Within r2SCAN meta-GGA, the (101) surface of V4Pt5Au in P4/mmm (10.7 Å film) (remark: doubtful) is found to have a net spin moment of 0.29 Bohr magnetons per atom.